Simulation summary

ferroelectric Pca2_1 Hf0.5Zr0.5O2(111) film sandwiched between Ru(0001) electrodes under short-circuit conditions, 6 cation planes thick, ordered alloy, hcp Ru strained to fit the film, abrupt single-domain model, polarization counted from cubic fluorite, with 1/2 O removed and 1/2 F added for each outermost cation at its top interface, polarized away from the top interface by PBEsol on r2SCAN+rVV10 geometries (remark: not checked against measurements) -> change in electron barrier height at the top interface relative to the stoichiometric interface -0.21 eV
wurtzite Al0.67Sc0.33N(0001) thin-film capacitor with its top and bottom Pt(111) electrodes shorted together, 8 cation planes thick, ordered alloy with zigzag chains of the rarer cation, fcc Pt strained to fit the film, abrupt single-domain model, with Si in place of all the outermost cations at its top interface, polarized toward the top interface by LDA on r2SCAN+rVV10 geometries (remark: not checked against measurements; an electrode reconstructed) -> change in electron barrier height at the top interface relative to the stoichiometric interface 0.21 eV
a shorted capacitor of wurtzite Al0.67Sc0.33N (0001) between Ti-ended TiN(111) electrodes, 8 cation planes thick, ordered alloy with zigzag chains of the rarer cation, rock-salt TiN strained to fit the film, abrupt single-domain model, with 2/3 N added for each outermost cation at its top interface, polarized away from the top interface by LDA on r2SCAN+rVV10 geometries (remark: not checked against measurements; the electrode is strained by up to 5.6%; an electrode reconstructed) -> change in electron barrier height at the top interface relative to the stoichiometric interface 1.06 eV
tetragonal BaTiO3(001) film (space group P4mm) between two short-circuited SrO-terminated SrRuO3(001) electrodes, 17 cation planes thick, ending in TiO2, cubic perovskite SrRuO3 strained to fit the film, abrupt single-domain model, with Al in place of all the outermost cations at its top interface, polarized toward the top interface by RPBE on r2SCAN+rVV10 geometries (remark: not checked against measurements; sensitive to spin) -> change in electron barrier height at the top interface relative to the stoichiometric interface 0.81 eV
ferroelectric t-PbTiO3(001) (P4mm) between (001)-oriented platinum plates with no voltage across them, 17 cation planes thick, ending in PbO, fcc Pt strained to fit the film, abrupt single-domain model, with La in place of all the outermost cations at its top interface, polarized away from the top interface by LDA on r2SCAN+rVV10 geometries (remark: not checked against measurements; a band edge is near the Fermi level in r2SCAN+rVV10, so carriers may spill into the film) -> change in electron barrier height at the top interface relative to the stoichiometric interface 0.41 eV
tetragonal PbTiO3(001) film (space group P4mm) between two short-circuited SrO-terminated SrRuO3(001) electrodes, 17 cation planes thick, ending in TiO2, cubic perovskite SrRuO3 strained to fit the film, abrupt single-domain model, with Sn in place of all the outermost cations at its top interface, polarized toward the top interface by r2SCAN+rVV10 (remark: not checked against measurements; sensitive to spin; a band edge is near the Fermi level in r2SCAN+rVV10, so carriers may spill into the film; sensitive to spin in the reference capacitor; carriers spilled into the film in r2SCAN+rVV10, so barriers and fields reflect a pinned band edge, not the interface in the reference capacitor) -> change in electron barrier height at the top interface relative to the stoichiometric interface 0.05 eV
wurtzite Al0.67Sc0.33N(0001) thin-film capacitor with its top and bottom Al(111) electrodes shorted together, 8 cation planes thick, ordered alloy with zigzag chains of the rarer cation, fcc Al strained to fit the film, abrupt single-domain model, with 1/3 O added for each outermost cation at its top interface, polarized toward the top interface by RPBE on r2SCAN+rVV10 geometries (remark: not checked against measurements; an electrode reconstructed; an electrode reconstructed in the reference capacitor) -> change in electron barrier height at the top interface relative to the stoichiometric interface -0.32 eV
a shorted capacitor of polar (Pca21) Hf0.5Zr0.5O2 (001) between Mo(110) electrodes, 8 cation planes thick, ordered alloy, bcc Mo strained to fit the film, abrupt single-domain model, polarization counted from cubic fluorite, with 1 O removed for each outermost cation at its top interface, polarized toward the top interface by RPBE on r2SCAN+rVV10 geometries (remark: not checked against measurements) -> change in electron barrier height at the top interface relative to the stoichiometric interface -0.88 eV